DFT results

[DFT-HSE06] VHfAgO₅ (space group C2/c): cell volume per atom = 14.5 A^3/atom
[DFT-PBEsol] SrCaCdS3 (space group C2/c), on the lattice of SrCaMgS3 (remark: without LO-TO splitting): top zone-centre optical mode = 295 cm⁻¹
[DFT-r2SCAN] Y₄MgSe₇ (space group Cm): cell volume per atom = 25.2 A^3/atom
[DFT-r2SCAN] BeSrPH (space group P3m1): electron effective mass = 0.59 mₑ
[DFT (LDA)] Mo₂LaSi₂C (space group P4/mmm): lowest ω_opt(Γ) (< 0 if imaginary) = 129.6 cm⁻¹
[DFT-PBEsol] LiCsTeBr₆ (space group P312): mean high-frequency relative permittivity = 3.628, direction-averaged n(0) = 1.905, refractive index difference ne − no = -0.218
[DFT-PBEsol] Cd₂MgS₂Te (space group P3m1), under biaxial strain of +1.5% in the (0001) plane: lowest ω_opt(Γ) (< 0 if imaginary) = 29.35 cm⁻¹
[DFT-r2SCAN] Cu₉Au₂Al (space group P3̄m1): cell volume per atom = 12.8 A^3/atom
[DFT-PBEsol] ScCaNaF₆ (space group P3) (remark: without LO-TO splitting): top zone-centre optical mode = 443 cm⁻¹
[rVV10] Mo3S2Se4 (space group P-3m1): lowest ω_opt(Γ) (< 0 if imaginary) = 19.43 cm⁻¹
[DFT-r2SCAN] Al₃AuLa₂CaGe₂ (space group Amm2): cell volume per atom = 22.6 A^3/atom
[EAM (force field)] CuWTi₂ (space group P4/mmm) (remark: doubtful: it relaxed to a cell whose proportions differ from the given one's by over 8%; without LO-TO splitting): top zone-centre optical mode = 255 cm⁻¹
[HISS+SOC] KCdSbCl6 (space group P312), -3% biaxial strain in the (0001) plane, other dimensions held: theoretical direct band gap = 4.348 eV, elastic strain energy = 9.452 meV per atom, mean in-plane stress σ∥ (positive = tensile) = -1.716 GPa
[HSE06+D3(BJ)] Ta2Se (space group P4/nmm), +3% biaxial strain in the (001) plane, other dimensions held: lowest ω_opt(Γ) (< 0 if imaginary) = 53.03 cm⁻¹
[DFT-PBEsol] KTlPdCl3Br (space group Pm): harmonic mean of the directional hole effective masses = 1.311 mₑ, Hill shear modulus = 7.94 GPa, Hill Young's modulus EH = 20.26 GPa, maximum zone-centre phonon frequency ω_max of the modelled cell = 330.7 cm⁻¹, mixing enthalpy with respect to Amm2 Tl₂PdCl₃Br and Amm2 K₂PdCl₃Br = 0.944 meV per atom, Poisson's ratio (Hill) = 0.276
[GFN1-xTB (tight binding)] ordered Ge₀.₁₂₅Si₀.₈₇₅ (space group I4̄2m), under biaxial strain of +1% in the (001) plane: elastic strain energy = 1.752 meV per atom, mean in-plane stress σ∥ (positive = tensile) = 1.244 GPa
[DFT (LDA)] PbCdF₆ (space group R3̄), under biaxial strain of +1.5% in the (0001) plane: cell volume per atom = 14.1 A^3/atom
[DFT-r2SCAN] CsBr (space group P6₃/mmc): cell volume per atom = 48.8 A^3/atom
[DFT-PBEsol] MnInSn (space group I4mm): formation energy from the elements = 0.23 eV per atom
[DFT-HSE06] La₂PTe (space group R3̄m), using the La₂AsTe cell parameters: density of electronic states g(E) within roughly 0.2 eV on either side of the Fermi level = 0.382 states/eV per atom, mean Fermi velocity ⟨vF⟩ = 5.947 10⁵ m/s
[DFT-r2SCAN] SiGeC₃ (space group Cm): formation energy from the elements = 0.78 eV per atom
[MACE-MPA-0 (machine-learned potential)] Sb₆WO₁₂ (space group R3̄): C44 = 13.85 GPa, maximum zone-centre phonon frequency ω_max of the modelled cell = 807.6 cm⁻¹, Poisson's ratio (Hill) = 0.233, polycrystalline P-wave velocity = 2.514 km s⁻¹, S-wave velocity of the polycrystalline material = 1.484 km s⁻¹, Debye temperature derived from elastic moduli = 188.3 K
[optB88-vdW] Al2B3As3Sb2 (space group Imm2), at 8 GPa (remark: doubtful: the result may owe much to the strain of another method's geometry): density of electronic states g(E) within roughly 0.2 eV on either side of the Fermi level = 0.183 states/eV per atom
[DFT-PBEsol] Pd₂YLa (space group P4/mmm): formation energy from the elements = -0.77 eV per atom